First-principles data

Calculations on a free-standing 2D crystal of SnSSe with PBE (remark: doubtful) yield a VBM depth below vacuum of 6.39 eV.

With PBEsol, we obtain for a free-standing 2D crystal of MoS2 (+1% in-plane biaxial strain) a VBM depth below vacuum of 5.97 eV.

With PBEsol, we obtain for a sheet of TeI (-0.75% biaxial strain in its plane) a VBM depth below vacuum of 5.35 eV.

With LDA, we obtain for a free-standing 2D crystal of InCl (fixed InBr cell) a VBM depth below vacuum of 5.38 eV.

Calculations on a free-standing 2D crystal of Al2BN3 with PBE+D3 yield a VBM depth below vacuum of 5.35 eV.

Calculations on a sheet of MoTe2 (+1% biaxial strain in its plane) with LDA yield a VBM depth below vacuum of 5.19 eV.

With PBE+D3(BJ), we obtain for a free-standing 2D crystal of InSbTe3 (+3.2% in-plane biaxial strain) (remark: doubtful) a VBM depth below vacuum of 5.40 eV.

Calculations on a free-standing 2D crystal of BiSbTe3 (uniaxially strained in-plane by -0.75%, normal to a shortest lattice vector) with PBEsol yield a VBM depth below vacuum of 5.14 eV.

With PBEsol, we obtain for a free-standing 2D crystal of PbSe a VBM depth below vacuum of 4.40 eV.

With PBE, we obtain for a free-standing 2D crystal of ordered Ga2Se1.5Te1.5 (fixed Sb4Se3Te3 cell) (remark: doubtful: a control may not isolate what it is meant to, or may not be quite as described) a VBM depth below vacuum of 5.04 eV.

With HSE06, we obtain for a sheet of Ge2SSe a VBM depth below vacuum of 4.40 eV.

Calculations on a free-standing 2D crystal of BiSbSeTe2 with LDA (remark: doubtful) yield a VBM depth below vacuum of 5.69 eV.